| Compound | Symmetry | Functional | Formation energy [eV/atom] |
|---|---|---|---|
| VRh3 | P63/mmc | DFT (PBEsol) | -0.41 |